DFT results

aqueous [Fe(C7H5O2)(H2O)5]²⁺, octahedral, sextet, ligand bound by 1 carboxyl O; ligand, in any protonation state: benzoate / ωB97M-V/SMD//B3LYP-D4 with no outer waters / Wiberg bond order between iron and the coordinated carboxyl oxygen: 0.47 / Fe–O_w Wiberg bond index (min): 0.21 / highest Wiberg bond index (WBI) between Fe and a coordinated water molecule: 0.27